Simulation summary

Hf4PTe5 (C2/m) was studied in r2SCAN+rVV10, where its Te 5p PDOS per atom integrated over occupied states equals 4.4 and its Te 5p-band center vs. E_F (occupied states) equals -2.99 eV.
TlV5S8 (Cm) was studied in r2SCAN, where its Tl 6s PDOS per atom integrated over occupied states equals 1.9, its centre of gravity of the occupied Tl 6s states with respect to the top of the valence band equals -5.06 eV, its Tl 6p PDOS per atom integrated over occupied states equals 0.9, its V 3d PDOS per atom integrated over occupied states equals 3.7, its centre of gravity of the occupied V 3d states with respect to the top of the valence band equals -2.25 eV and its S 3p PDOS per atom integrated over occupied states equals 4.7.